formula & system & theory & remark & isotropic hyperfine coupling constant of ¹⁷⁷Hf [MHz] & axial part (A∥ − A_iso)/2 of the ¹⁷⁷Hf hyperfine tensor [MHz] \\
\hline
baddeleyite-type hafnium oxide & W-on-Hf substitution neighboring a C-on-O substitution, charge -1, spin 1/2, on the O site with 4 Hf at a mean 2.20 Å, about C1 symmetry, nucleus: Hf with 7 O at 2.04 to 2.27 Å, 3.43 Å from the atom with the most spin & PBEsol on HSE06 geometries & hardly checked against measurements for such a metal; the isotropic part lacks core polarization & 21.7 & -0.46 \\